Computed values

| formula | case | functional | remark | energy of mixing from VOBr and CrOBr as such sheets [meV/atom] |
|---|---|---|---|---|
| V3CrO4Br4 | 2D slab | DFT-PBE | doubtful | 2.160 |